{"formula": "P42/nmc tetragonal ZrO2, Ga on 6.25% of cation sites, compensating O vacancies on 1.56% of O sites", "case": "epitaxially strained to the (111) plane of the polar phase at 0% biaxial strain, in its own lowest-energy orientation, single Zr30Ga2O63 SQS", "xc": "DFT-PBEsol", "remark": "not checked against measurements", "one third of the trace of the optical dielectric tensor": 5.49}
{"formula": "monoclinic P21/c Hf0.5Zr0.5O2 with 18.8% cation-site Sb doping and 4.69% of O sites vacant for charge compensation", "case": "zero pressure, one Hf13Zr13Sb6O61 SQS", "xc": "DFT-PBEsol", "remark": "not checked against measurements", "one third of the trace of the optical dielectric tensor": 5.48}